Computed values

[LAK with a full core hole on r2SCAN geometries] In-Zn-O in the amorphous phase (In:Zn at. ratio 1:2), O atom (neighbours Zn at 1.92 Å (which has 4 O), Zn at 1.96 Å (4 O), In at 2.05 Å (5 O), In at 2.40 Å (6 O)), defect-free, quenched sample 7, 1 eV broadening, energy scale calibrated to ZnO's measured peak (remark: not checked against measurements; a learned potential made the glass): oxygen K-edge photoabsorption cross section at peak 1 of 3 = 0.90 Mb, cross section at the 2nd of 3 maxima in the O K-edge NEXAFS = 0.77 Mb, O K-edge XAS peak height (absolute cross section, 3rd of 3 peaks) = 0.51 Mb
[r2SCAN+rVV10] polar orthorhombic (Pca21) ZrO2 with Ba on 3.12% of the cation sites and W on 3.12% of the cation sites, stress-free, one quasi-random Zr30BaWO64 cell, uniform polarization reversal with the polar and spacer layers swapping roles (remark: not checked against measurements): ferroelectric switching energy barrier = 30.7 meV per formula unit, relative energy of the reversed state (initial state = 0, dopants not redistributed) = 0.3 meV per formula unit, Psp (half the switching charge along c) = 52.3 μC/cm²
[r2SCAN+rVV10] amorphous SiO2 surface with 4.1 OH groups per nm², band of the Si-O stretch of OH bonded to Si (mixed with the bend of OH bonded to Si; motion of the slab's own bonds; the higher in wavenumber of 2 such; one mode per cell) at the reacting site before the step O-H* + O-Hf(NEtMe)3* → (O)2Hf(NEtMe)2* + HNEtMe (earlier: Hf(NEtMe)4 binds at O-H and loses NEtMe as HNEtMe), 1.5 nm² cell (remark: not checked against measurements; one small patch, and a learned potential made the glass): IR intensity per cell with the field normal to the surface = 5.9 km/mol
[B3LYP-D4/C-PCM] second transition state in the aqueous cleavage of the Ta-O bond of TaO(OH)2-OTaO(OH)2 (a cluster model of Ta2O5) by oxalic acid, 3 further explicit waters, etchant at 1 mol/L, a path on which the metal first binds the new group; at this point: Ta-O forms: Ta–O_LG distance (LG: leaving group) = 1.882 angstrom, unsigned wavenumber of the imaginary mode = 88 cm-1, interatomic distance r(Ta-O) for the developing bond = 3.075 angstrom, angle between the incoming and leaving groups at the reaction center = 62 deg
[TASK] vacant N site near the interface of Si3N4 on both polar faces of GaN, 1.4 Å into the GaN from interface 1, the Ga face, (0001), of GaN against Si3N4 (remark: one site in one model; a metastable level in HSE06; the same calculation in HSE06 missed its lab check): defect transition level (+3/+2) above EV of GaN = 0.04 eV, defect transition level (+1/0) above EV of GaN = 2.60 eV
[G₀W₀@r2SCAN + r2SCAN relaxation energies] Ga3AlP4 in P-43m, Si interstitial, an ordered alloy (remark: a lower state may be missing; the guest may have taken a host atom's site; not converged with the cell's size; not checked against measurements): E(2+/0) - E_VBM = 1.17 eV
[PBE0-D3(BJ)//ωB97X-D3(BJ)] gas-phase ion-pair formation e⁻ + Nb(SiMe3)Cl4 → Nb(SiMe3)Cl3⁺ + Cl⁻ + e⁻ (remark: not checked against measurements; a ground state's spin is unsure): thermochemical reaction threshold ΔE(0 K) = 6.96 eV
[PW6B95-D3(BJ)//ωB97X-D3(BJ)] product complex of the gas-phase protolysis MoCp2Cl2 + HI → MoCp2ClI + HCl, singlet (remark: not checked against measurements): H(298 K) − ΣH(free reactants, 298 K) = -62.8 kJ mol⁻¹
[HSE] monoclinic hafnia, complex of a S atom occupying an O lattice site and a F atom occupying an O lattice site, in its lowest form at each charge (remark: not checked against measurements): algebraically smallest eigenvalue of Pij, the elastic dipole tensor, in the +1 charge state with EF at the valence-band edge (positive if the crystal expands) = -1.2 eV, elastic dipole P_mid (intermediate eigenvalue, positive for outward expansion of the crystal), charge +1, EF = VBM = 9.4 eV, maximum eigenvalue of the elastic dipole tensor Pij for q = +1 and EF = E_VBM (positive = expansive) = 20.2 eV
[r2SCAN+rVV10 + harmonic transition-state theory on rescaled rev-vdW-DF2 geometries and vibrations] hydrogen ingress at the (10-11) face of ruthenium, the most weakly bound atom of an adsorbed layer of 10.6 H atoms/nm² (7 per cell), with the others left on the surface, from its most stable site on the surface to that up to 2.15 Å deep, no tunneling (remark: not checked against measurements; the saddle leads to a state with another adatom moved): lg(k/s⁻¹) at 200 °C = -1.9, lg(k/s⁻¹) at 300 °C = 0.7, lg(k/s⁻¹) at 400 °C = 2.6
[r²SCAN] zinc-blende GaP in F-43m, Cl on P's site, neutral, Cl relaxed off the site: Cl off-centering distance d_off = 0.95 angstrom
[GGA-PBEsol] Ga at the Σ11 (332)[1-10] STGB in bcc Mo, one solute atom per 0.93 nm² (remark: the same calculation in r2SCAN missed its lab check): minimum segregation energy over all sites, relative to a substitutional site in bulk Mo (negative if bound) = -0.42 eV